Relaxed structures from a DFT study of interstitial Na at the 90° Shockley partial in Si (Fd-3m)

They can include metastable forms and reference structures, such as a clean host or a free molecule. Learned potentials proposed many of the starting structures, and made any amorphous part.

The defect in the dipole's cell (NaSi576, net moment 0.9 μB), relaxed in r2SCAN:
577
Lattice="18.8602 -18.9094 0.0129 21.0645 18.9094 -0.0214 0 0 15.3992" pbc="T T T"
Si 19.646 -16.15 0.018
Si 21.834 -15.347 0.019
Si 15.074 -12.996 0.014
Si 21.74 -12.99 0.013
Si 17.294 -12.204 0.016
Si 23.925 -12.16 0.012
Si 10.554 -9.853 0.015
Si 17.257 -9.841 0.012
Si 23.897 -9.818 0.008
Si 19.481 -9.059 0.011
Si 19.503 -6.701 0.011
Si 26.122 -6.695 0.001
Si 8.263 -5.88 0.009
Si 15.067 -5.897 0.005
Si 21.728 -5.915 0.009
Si 28.338 -5.928 0.023
Si 21.816 -3.561 0.01
Si 28.383 -3.578 0.034
Si 15.164 -3.533 0.004
Si 3.684 -2.756 0.019
Si 17.433 -2.759 0.005
Si 24.045 -2.785 0.005
Si 17.734 -0.411 0.013
Si 1.089 0.397 0.029
Si 19.966 0.398 -0.005
Si 20.262 2.745 0.006
Si 34.03 2.705 0.017
Si 7.344 2.792 0.001
Si 13.75 2.893 0.017
Si 22.507 3.549 0.006
Si 29.331 3.518 0.048
Si 36.237 3.55 0.005
Si 15.96 3.602 0.007
Si 16.021 5.938 0.01
Si 22.621 5.906 0.004
Si 29.363 5.895 0.018
Si 18.232 6.707 0.003
Si 24.862 6.686 0.006
Si 31.623 6.659 -0.002
Si 11.645 9.062 -0.009
Si 18.253 9.053 0.005
Si 24.897 9.052 0.003
Si 13.851 9.824 0.025
Si 20.46 9.848 -0.001
Si 27.131 9.835 0.013
Si 20.426 12.203 -0.004
Si 27.107 12.21 0.001
Si 16.027 12.929 -0.01
Si 22.634 12.995 -0.005
Si 22.541 15.354 -0.008
Si 18.114 16.13 -0.011
Si 3.355 -0.397 0.08
Si 7.634 0.429 0.071
Si 13.828 12.158 0.059
Si 30.609 -2.858 0.156
Si 13.352 0.611 0.262
Si 31.242 -0.64 0.678
Si 11.139 0.617 1.254
Si 33.41 -0.618 1.681
Si 11.721 -3.424 1.805
Si 10.583 2.869 1.759
Si 16.332 -16.146 1.944
Si 18.531 -15.344 1.944
Si 18.425 -12.989 1.938
Si 25.026 -12.958 1.922
Si 13.899 -12.254 1.937
Si 20.632 -12.199 1.937
Si 13.892 -9.862 1.929
Si 20.593 -9.844 1.933
Si 27.186 -9.818 1.907
Si 16.129 -9.065 1.939
Si 29.405 -9.095 1.926
Si 9.433 -9.036 1.943
Si 22.801 -9.045 1.934
Si 29.398 -6.774 1.934
Si 16.16 -6.69 1.941
Si 22.823 -6.696 1.932
Si 9.438 -6.633 1.93
Si 18.403 -5.912 1.938
Si 25.039 -5.914 1.926
Si 11.687 -5.822 1.869
Si 18.503 -3.55 1.942
Si 25.119 -3.564 1.93
Si 4.838 -3.532 1.948
Si 33.761 -2.916 1.934
Si 20.748 -2.757 1.934
Si 14.055 -2.702 1.908
Si 21.013 -0.406 1.923
Si 27.573 -0.436 1.889
Si 23.266 0.4 1.892
Si 37.723 0.404 1.919
Si 23.608 2.744 1.923
Si 4.08 2.761 1.933
Si 16.973 2.753 1.937
Si 32.737 3.388 1.927
Si 19.198 3.544 1.934
Si 25.894 3.509 1.936
Si 6.231 3.609 1.905
Si 12.718 3.729 1.921
Si 32.724 5.804 1.921
Si 19.303 5.899 1.93
Si 25.986 5.882 1.924
Si 12.739 6.037 1.931
Si 14.955 6.737 1.935
Si 21.526 6.698 1.929
Si 8.345 6.769 1.862
Si 28.269 9.041 1.939
Si 14.957 9.065 1.946
Si 21.56 9.058 1.927
Si 17.158 9.842 1.931
Si 23.784 9.849 1.926
Si 17.123 12.184 1.93
Si 23.759 12.213 1.924
Si 19.314 12.986 1.923
Si 25.982 13.011 1.926
Si 19.217 15.336 1.916
Si 21.402 16.142 1.916
Si 21.092 18.501 1.928
Si 31.593 -6.013 2.023
Si 27.337 -2.792 1.957
Si 7.061 -2.704 1.956
Si 14.532 -0.376 2.008
Si 4.485 0.415 2
Si 16.748 0.399 1.962
Si 30.384 2.652 2.031
Si 28.245 6.645 1.97
Si 31.577 -3.688 2.096
Si 6.798 -0.337 2.106
Si 29.835 0.31 2.344
Si 11.238 -0.341 3.461
Si 34.273 0.343 3.698
Si 9.473 3.685 3.694
Si 26.087 -9.07 3.839
Si 12.776 -9.031 3.846
Si 12.791 -6.633 3.824
Si 24.057 -2.761 3.85
Si 10.661 -2.647 3.753
Si 24.281 -0.409 3.825
Si 36.581 -0.419 3.789
Si 1.111 0.405 3.847
Si 26.497 0.38 3.785
Si 33.988 2.707 3.829
Si 13.692 2.782 3.828
Si 36.214 3.533 3.835
Si 22.632 5.906 3.849
Si 9.453 6.009 3.764
Si 24.876 6.691 3.848
Si 24.914 9.065 3.847
Si 20.417 12.193 3.849
Si 27.15 12.257 3.847
Si 22.624 12.986 3.847
Si 22.523 15.342 3.842
Si 18.113 16.142 3.84
Si 19.652 -16.146 3.869
Si 21.838 -15.342 3.87
Si 15.065 -13.011 3.858
Si 21.736 -12.992 3.862
Si 17.289 -12.215 3.861
Si 23.928 -12.194 3.857
Si 10.549 -9.869 3.862
Si 17.259 -9.851 3.858
Si 23.887 -9.851 3.855
Si 19.483 -9.063 3.858
Si 19.512 -6.705 3.857
Si 26.085 -6.742 3.851
Si 28.301 -6.04 3.854
Si 15.049 -5.873 3.864
Si 21.735 -5.908 3.856
Si 8.325 -5.801 3.864
Si 28.318 -3.732 3.865
Si 21.833 -3.555 3.852
Si 34.825 -3.621 3.888
Si 15.122 -3.497 3.87
Si 8.315 -3.386 3.853
Si 3.659 -2.765 3.864
Si 17.41 -2.747 3.868
Si 3.342 -0.405 3.87
Si 17.714 -0.399 3.926
Si 13.435 0.424 3.9
Si 19.977 0.395 3.881
Si 20.273 2.744 3.857
Si 26.983 2.703 3.88
Si 7.3 2.894 3.856
Si 22.519 3.544 3.851
Si 15.909 3.552 3.858
Si 29.361 5.824 3.914
Si 15.998 5.905 3.86
Si 31.609 6.637 3.854
Si 18.214 6.685 3.853
Si 11.646 6.774 3.852
Si 18.242 9.035 3.852
Si 11.639 9.094 3.859
Si 13.858 9.815 3.879
Si 20.45 9.837 3.852
Si 27.152 9.866 3.857
Si 13.842 12.138 3.913
Si 16.023 12.947 3.865
Si 30.457 -2.879 4.03
Si 29.317 3.424 3.979
Si 7.71 0.605 4.122
Si 29.893 -0.635 4.556
Si 9.913 0.609 5.123
Si 27.673 -0.615 5.528
Si 10.451 2.853 5.627
Si 11.71 -3.435 5.738
Si 33.413 -0.437 5.718
Si 37.706 0.395 5.708
Si 8.359 6.749 5.714
Si 21.111 18.509 5.744
Si 16.302 -16.156 5.786
Si 18.511 -15.357 5.791
Si 18.414 -12.998 5.789
Si 25.025 -12.943 5.796
Si 13.94 -12.207 5.782
Si 20.623 -12.208 5.788
Si 20.584 -9.854 5.786
Si 13.912 -9.832 5.77
Si 27.193 -9.827 5.76
Si 16.147 -9.051 5.781
Si 22.792 -9.061 5.78
Si 29.398 -9.065 5.794
Si 9.431 -9.045 5.788
Si 16.175 -6.685 5.777
Si 22.808 -6.715 5.782
Si 29.392 -6.742 5.803
Si 9.436 -6.645 5.785
Si 31.598 -6.004 5.846
Si 18.417 -5.91 5.781
Si 25.018 -5.944 5.776
Si 11.681 -5.832 5.762
Si 18.522 -3.553 5.779
Si 25.074 -3.608 5.779
Si 4.823 -3.549 5.78
Si 27.284 -2.898 5.77
Si 20.768 -2.754 5.779
Si 33.702 -2.8 5.785
Si 7.032 -2.707 5.77
Si 14.015 -2.697 5.818
Si 21.058 -0.407 5.79
Si 4.326 0.409 5.82
Si 16.584 0.406 5.847
Si 23.293 0.404 5.773
Si 16.96 2.747 5.785
Si 4.085 2.773 5.782
Si 23.602 2.751 5.781
Si 19.194 3.538 5.779
Si 25.871 3.533 5.783
Si 32.857 3.509 5.786
Si 6.241 3.631 5.8
Si 12.664 3.584 5.754
Si 12.707 5.929 5.762
Si 19.302 5.896 5.777
Si 25.977 5.897 5.78
Si 32.784 5.882 5.774
Si 14.92 6.695 5.785
Si 21.528 6.689 5.775
Si 28.231 6.667 5.808
Si 14.939 9.035 5.801
Si 21.56 9.049 5.774
Si 28.263 9.052 5.786
Si 17.148 9.812 5.778
Si 23.785 9.837 5.773
Si 17.124 12.153 5.776
Si 23.755 12.201 5.768
Si 19.308 12.985 5.772
Si 25.975 12.996 5.77
Si 19.219 15.342 5.768
Si 21.407 16.146 5.767
Si 31.575 -3.681 5.904
Si 6.533 -0.373 5.882
Si 14.264 -0.336 5.947
Si 30.633 2.679 5.887
Si 31.229 0.373 6.181
Si 9.818 -0.371 7.308
Si 26.761 0.337 7.541
Si 10.411 -2.68 7.595
Si 24.44 -0.412 7.641
Si 34.519 0.37 7.601
Si 9.469 3.677 7.587
Si 9.444 6 7.641
Si 19.646 -16.149 7.716
Si 21.834 -15.347 7.717
Si 15.072 -12.997 7.713
Si 21.74 -12.99 7.712
Si 17.293 -12.203 7.715
Si 23.925 -12.16 7.711
Si 10.55 -9.863 7.715
Si 17.259 -9.839 7.711
Si 23.896 -9.819 7.708
Si 12.784 -9.052 7.696
Si 19.484 -9.054 7.71
Si 26.104 -9.037 7.685
Si 12.813 -6.668 7.674
Si 19.511 -6.695 7.711
Si 26.12 -6.697 7.7
Si 8.263 -5.881 7.708
Si 15.066 -5.898 7.704
Si 21.737 -5.904 7.708
Si 28.333 -5.931 7.723
Si 28.375 -3.584 7.732
Si 34.807 -3.637 7.686
Si 8.189 -3.508 7.697
Si 15.164 -3.533 7.704
Si 21.838 -3.546 7.708
Si 3.685 -2.755 7.718
Si 17.434 -2.759 7.704
Si 24.071 -2.753 7.701
Si 17.737 -0.411 7.711
Si 36.729 -0.413 7.661
Si 1.094 0.398 7.727
Si 19.972 0.397 7.692
Si 20.266 2.745 7.706
Si 27.024 2.696 7.667
Si 34.017 2.705 7.712
Si 7.345 2.792 7.7
Si 13.748 2.893 7.716
Si 29.33 3.435 7.744
Si 22.514 3.545 7.706
Si 36.227 3.549 7.703
Si 15.958 3.603 7.707
Si 29.365 5.832 7.72
Si 16.02 5.938 7.709
Si 22.624 5.903 7.703
Si 31.61 6.646 7.698
Si 11.649 6.74 7.682
Si 18.232 6.707 7.703
Si 24.866 6.682 7.706
Si 24.898 9.048 7.703
Si 11.644 9.063 7.69
Si 18.253 9.052 7.705
Si 13.849 9.825 7.726
Si 20.46 9.848 7.698
Si 27.132 9.831 7.712
Si 20.427 12.203 7.696
Si 27.108 12.207 7.7
Si 16.02 12.938 7.689
Si 22.635 12.996 7.694
Si 22.542 15.354 7.691
Si 18.104 16.132 7.689
Si 3.357 -0.396 7.779
Si 7.635 0.429 7.77
Si 13.825 12.159 7.761
Si 30.589 -2.852 7.861
Si 13.349 0.611 7.962
Si 31.129 -0.608 8.371
Si 11.137 0.618 8.955
Si 33.341 -0.609 9.359
Si 11.72 -3.425 9.504
Si 10.582 2.869 9.459
Si 16.332 -16.146 9.636
Si 18.532 -15.344 9.641
Si 18.425 -12.988 9.636
Si 25.026 -12.958 9.622
Si 13.898 -12.254 9.636
Si 20.632 -12.198 9.635
Si 13.892 -9.862 9.628
Si 20.595 -9.843 9.632
Si 27.185 -9.818 9.606
Si 16.13 -9.064 9.638
Si 29.404 -9.096 9.626
Si 9.433 -9.038 9.641
Si 22.802 -9.043 9.634
Si 29.396 -6.776 9.632
Si 16.162 -6.689 9.64
Si 22.825 -6.693 9.632
Si 9.437 -6.635 9.629
Si 18.406 -5.91 9.636
Si 25.04 -5.91 9.626
Si 11.686 -5.823 9.568
Si 25.124 -3.558 9.627
Si 4.838 -3.532 9.647
Si 18.508 -3.548 9.639
Si 33.743 -2.9 9.629
Si 20.755 -2.754 9.629
Si 14.054 -2.703 9.607
Si 21.034 -0.403 9.611
Si 27.6 -0.429 9.581
Si 23.298 0.393 9.559
Si 37.726 0.404 9.604
Si 23.623 2.739 9.62
Si 4.08 2.761 9.632
Si 16.972 2.753 9.635
Si 32.734 3.387 9.627
Si 19.198 3.544 9.631
Si 25.914 3.497 9.615
Si 6.231 3.609 9.604
Si 12.717 3.729 9.621
Si 32.723 5.803 9.618
Si 19.303 5.898 9.628
Si 25.992 5.872 9.621
Si 12.739 6.037 9.63
Si 14.954 6.737 9.634
Si 21.526 6.698 9.626
Si 8.344 6.768 9.562
Si 28.27 9.033 9.636
Si 14.957 9.064 9.645
Si 21.56 9.057 9.626
Si 17.157 9.843 9.628
Si 23.784 9.849 9.624
Si 17.122 12.185 9.624
Si 23.76 12.213 9.622
Si 19.313 12.986 9.621
Si 25.983 13.011 9.624
Si 19.217 15.336 9.611
Si 21.402 16.142 9.613
Si 21.094 18.501 9.62
Si 31.588 -6.009 9.724
Si 27.341 -2.786 9.657
Si 7.062 -2.704 9.655
Si 14.53 -0.376 9.706
Si 4.487 0.415 9.699
Si 16.745 0.399 9.657
Si 30.384 2.647 9.728
Si 28.251 6.635 9.656
Si 31.565 -3.682 9.796
Si 6.799 -0.337 9.806
Si 29.793 0.344 10.032
Si 11.238 -0.341 11.161
Si 34.289 0.341 11.353
Si 26.475 0.387 11.449
Si 9.473 3.685 11.394
Si 26.087 -9.069 11.539
Si 12.777 -9.029 11.545
Si 26.085 -6.742 11.55
Si 12.791 -6.631 11.523
Si 24.055 -2.762 11.545
Si 10.661 -2.647 11.452
Si 24.267 -0.409 11.518
Si 36.592 -0.419 11.473
Si 1.112 0.405 11.542
Si 34.001 2.705 11.517
Si 13.692 2.782 11.527
Si 22.519 3.543 11.54
Si 36.222 3.534 11.531
Si 22.632 5.905 11.546
Si 9.453 6.009 11.464
Si 24.876 6.691 11.539
Si 18.242 9.035 11.549
Si 24.914 9.065 11.543
Si 20.418 12.193 11.546
Si 27.15 12.258 11.544
Si 22.624 12.986 11.545
Si 22.524 15.342 11.539
Si 18.116 16.142 11.534
Si 19.652 -16.146 11.567
Si 21.838 -15.342 11.569
Si 15.068 -13.009 11.555
Si 21.736 -12.992 11.561
Si 17.291 -12.214 11.559
Si 23.928 -12.194 11.556
Si 10.55 -9.866 11.561
Si 17.26 -9.85 11.557
Si 23.887 -9.851 11.555
Si 19.484 -9.063 11.557
Si 19.512 -6.704 11.556
Si 28.302 -6.042 11.554
Si 15.05 -5.872 11.562
Si 21.734 -5.908 11.555
Si 8.325 -5.8 11.562
Si 28.318 -3.735 11.561
Si 21.831 -3.555 11.55
Si 34.828 -3.623 11.569
Si 15.122 -3.496 11.568
Si 8.314 -3.386 11.553
Si 3.659 -2.765 11.562
Si 17.411 -2.746 11.564
Si 3.342 -0.405 11.568
Si 17.714 -0.398 11.618
Si 13.435 0.424 11.599
Si 19.978 0.395 11.565
Si 20.272 2.744 11.553
Si 26.988 2.706 11.578
Si 7.299 2.894 11.556
Si 15.909 3.552 11.557
Si 29.362 5.833 11.611
Si 15.998 5.904 11.559
Si 31.612 6.641 11.55
Si 18.214 6.685 11.552
Si 11.646 6.773 11.552
Si 11.639 9.093 11.558
Si 13.858 9.814 11.577
Si 20.45 9.837 11.551
Si 27.151 9.867 11.55
Si 13.842 12.137 11.608
Si 16.024 12.946 11.558
Si 30.448 -2.863 11.734
Si 29.326 3.435 11.671
Si 7.709 0.604 11.822
Si 29.888 -0.608 12.253
Si 9.913 0.609 12.823
Si 27.587 -0.642 13.201
Si 10.451 2.853 13.327
Si 11.711 -3.434 13.437
Si 33.519 -0.464 13.393
Si 37.712 0.396 13.399
Si 8.359 6.75 13.414
Si 21.115 18.509 13.44
Si 16.307 -16.156 13.484
Si 18.514 -15.357 13.491
Si 18.414 -12.999 13.488
Si 25.025 -12.943 13.495
Si 13.949 -12.2 13.481
Si 20.623 -12.21 13.487
Si 20.582 -9.855 13.485
Si 13.915 -9.827 13.469
Si 27.193 -9.827 13.459
Si 22.79 -9.064 13.479
Si 29.4 -9.064 13.494
Si 9.432 -9.041 13.486
Si 16.149 -9.049 13.48
Si 16.174 -6.684 13.477
Si 22.803 -6.719 13.481
Si 29.395 -6.741 13.501
Si 9.437 -6.642 13.484
Si 25.013 -5.951 13.476
Si 31.603 -6.004 13.542
Si 18.415 -5.91 13.479
Si 11.682 -5.83 13.461
Si 18.517 -3.554 13.478
Si 25.06 -3.617 13.478
Si 4.822 -3.549 13.479
Si 27.274 -2.924 13.471
Si 20.762 -2.757 13.476
Si 33.72 -2.827 13.48
Si 7.031 -2.707 13.469
Si 14.016 -2.696 13.517
Si 21.035 -0.409 13.483
Si 4.324 0.409 13.52
Si 16.587 0.406 13.544
Si 23.258 0.411 13.453
Si 16.96 2.746 13.484
Si 4.084 2.773 13.482
Si 23.588 2.755 13.477
Si 19.194 3.538 13.476
Si 25.853 3.544 13.464
Si 32.899 3.525 13.482
Si 6.24 3.631 13.5
Si 12.665 3.583 13.454
Si 12.708 5.929 13.462
Si 19.302 5.896 13.476
Si 25.971 5.906 13.476
Si 32.794 5.895 13.47
Si 14.921 6.694 13.484
Si 21.528 6.689 13.472
Si 28.223 6.683 13.495
Si 14.94 9.034 13.499
Si 21.56 9.049 13.473
Si 28.26 9.064 13.483
Si 17.149 9.811 13.476
Si 23.784 9.837 13.471
Si 17.126 12.152 13.471
Si 23.755 12.201 13.467
Si 19.31 12.984 13.47
Si 25.975 12.996 13.469
Si 19.222 15.341 13.464
Si 21.409 16.146 13.465
Si 31.58 -3.681 13.592
Si 6.532 -0.372 13.582
Si 14.267 -0.336 13.645
Si 30.68 2.719 13.566
Si 31.372 0.361 13.805
Si 9.819 -0.371 15.008
Na 29.117 0.814 15.079
Si 10.412 -2.679 15.295
Si 26.569 0.316 15.262
Si 34.554 0.373 15.305
Si 9.469 3.677 15.286
Si 9.445 6 15.34
Si 12.788 -9.047 15.396
Si 26.106 -9.036 15.385
Si 12.814 -6.664 15.374
Si 34.821 -3.647 15.388
Si 8.189 -3.507 15.397
Si 24.311 -0.442 15.351
Si 36.756 -0.413 15.362
Si 26.961 2.722 15.37
Si 11.65 6.74 15.382
